Computed values

O-vacancy defect near the interface of an amorphous Al₂O₃ film on amorphous SiO₂, 5.2 Å into the amorphous Al2O3 from interface 1, total charge 0, reaction: among the atoms of the O vacancy + H2, a step that breaks Al-O, Al-H, Al-H, Al-O, Al-H and Al-O and forms Al-O, Al-O, Al-O and Al-H | hybrid DFT (HSE06) (remark: one path at one site in one model; a more direct path may be much lower; not checked against measurements) | ETS relative to neutral site + H₂(g) -0.68 eV
ZB gallium arsenide, complex of selenium substituting for arsenic and zinc substituting for gallium, charge 0, atom: As with 1 Zn at 2.42 Å and 3 Ga at 2.43 to 2.44 Å, 2.4 Å from the defect | HSE06 ΔSCF on r2SCAN geometries (remark: such values missed their lab check; one k-point can split like atoms by about 0.3 eV) | ΔBE(As 3d) vs. defect-free bulk -0.28 eV